First-principles data

According to r²SCAN on rescaled PBEsol geometries, a free-standing 1.19 nm thick (0001) film of Co (P63/mmc) (6 atomic layers, with 9.6 O atoms/nm² adsorbed in an ordered layer on the top face, 300 K, current along [11-20]) (remark: not checked against measurements) has a ballistic conductance per unit width at E − E_F = -0.2 eV of 11.6 G₀/nm, a ballistic conductance per unit width at E − E_F = -0.1 eV of 11.4 G₀/nm, a ballistic conductance per unit width at E − E_F = +0.1 eV of 12.0 G₀/nm and a ballistic conductance per unit width at E − E_F = +0.2 eV of 12.8 G₀/nm.